Calculated properties

1. B₂Co₂O₅ (space group No. 2), Al at the Co position (site 2 of 2), site fraction 1/8: DFT (PBEsol) total magnetic moment per cell 20 μB, maximum spin magnetic moment on a single atom 2.473 μB
2. BiIMnSe₂ (space group No. 12), Si at the Bi position, Si doping level: 16.7%: r2SCAN0 (remark: not the ground state) total magnetic moment per cell 29 μB, maximum spin magnetic moment on a single atom 4.603 μB
3. AgInO₅Se (space group No. 15), neutral In vacancy defect, 32 atoms per supercell: PBEsol+SOC (remark: doubtful: the moment doesn't fit the electron count, so bands are partly filled on this k-mesh) total magnetic moment per cell 2.202 μB, maximum spin magnetic moment on a single atom 0.475 μB, largest magnitude of the atomic orbital moment μ_L 0.097 μB
4. Cu2NiSnO4 (space group P2/m), Co substituting for Cu (site 2 of 2), 6.25% Co: DFT (r2SCAN) total magnetic moment per cell 18 μB, maximum spin magnetic moment on a single atom 1.912 μB
5. Ba2UCoO6 (space group Fm-3m), In substituting for Co, 1 in 4: optB86b-vdW+U+SOC total magnetic moment per cell 7.873 μB, maximum spin magnetic moment on a single atom 2.197 μB, largest magnitude of the atomic orbital moment μ_L 0.335 μB
6. γ-Mg₂O₄Si, Co at the Si position, site fraction 1/8: r2SCAN+rVV10 total magnetic moment per cell 5 μB, maximum spin magnetic moment on a single atom 3.132 μB
7. Al₂Ga₆NP₇ (space group No. 8), neutral Al self-interstitial, 48 atoms per supercell: DFT (r2SCAN) (remark: doubtful) total magnetic moment per cell 0.479 μB, maximum spin magnetic moment on a single atom 0.031 μB
8. SnS2 (space group Fd-3m), Fe substituting for Sn, 6.25% Fe: BEEF-vdW total magnetic moment per cell 1.998 μB, maximum spin magnetic moment on a single atom 1.858 μB
9. Bi₄O₁₂Si₃ (space group No. 220), Ag at the Si position, site fraction 1/6: r2SCAN+rVV10 total magnetic moment per cell 1 μB, maximum spin magnetic moment on a single atom 0.079 μB
10. MgCN2 (space group P63/mmc), Au substituting for Mg, 1 in 18: TASK total magnetic moment per cell 0.998 μB, maximum spin magnetic moment on a single atom 0.438 μB
11. Ruddlesden–Popper O₇Sr₃Ti₂, K at the Sr position (12-fold site), site fraction 1/6: LDA+U total magnetic moment per cell 0.961 μB, maximum spin magnetic moment on a single atom 0.163 μB
12. lithium iron aluminum oxide (LiFeAl₂O₆) (space group No. 12), Ru at the Fe position, site fraction 1/5: WC (remark: not the ground state) total magnetic moment per cell 14.99 μB, maximum spin magnetic moment on a single atom 2.339 μB